Calculated properties

- Ta2NbN3(10-10) surface (P-62m), 4.5 Å slab: PET-OMat-S (machine-learned potential) surface energy per unit area 2.8 J/m2
- Ta3B2 (P4/mbm), (100) surface, 6.2 Å film: DFT-PBE surface energy per unit area 3.3 J/m2
- NiTeSe(11-20) surface (P3m1), 3.7 Å slab: PET-OMat-S (machine-learned potential) surface energy per unit area 0.3 J/m2
- YPaO4(110) surface (I4_1/amd), 5.7 Å slab: DFT-r2SCAN surface energy per unit area 1.5 J/m2